* Mg/Ta co-substituted wurtzite AlN with cation-site fractions of 25% Mg and 12.5% Ta, (0001) film, equibiaxial strain +2%, one SQS realization (Al30Mg12Ta6N48), lowest unconstrained path found for polarization switching in 48 f.u.: r2SCAN (remark: not checked against measurements) polarisation switching barrier 51.4 meV per formula unit
* gas-phase reaction AlMe2(NiPr2) → AlHMe2 + iPrN=CMe2: transition-state theory on ωB97M(2)//PBE0-D3(BJ) (remark: not checked against measurements; the saddle lies below the separated products) log10 of the high-pressure-limit rate constant in s⁻¹ at 200 °C -2.0, log10 of the high-pressure-limit rate constant in s⁻¹ at 300 °C 0.7, log10 of the high-pressure-limit rate constant in s⁻¹ at 400 °C 2.6
* α-quartz SiO2 [P3_221, No. 154], S substituting for O (S_O), charge +1, spin 1/2, about C1 symmetry, nucleus: S with 2 Si at 2.17 to 2.18 Å, part of the defect and with the most spin: HSE06 (remark: the isotropic part lacks core polarization) smallest-magnitude principal component of A(³³S) -56.5 MHz, sulfur-33 hyperfine interaction principal value of second-largest magnitude -58.4 MHz, ³³S HFC tensor principal component (largest in magnitude) 192 MHz
* F atom adsorbed on Mo(321) at a Si precoverage of 16.2 nm⁻², surface cell area 1.11 nm²: RPBE//rev-vdW-DF2 (remark: the same calculation in rev-vdW-DF2 missed its lab check on clean surfaces; the surface itself rearranges) ΔE_ads (negative for stable adsorption) -4.95 eV, adsorption energy relative to that on the clean surface (positive = destabilized) 0.41 eV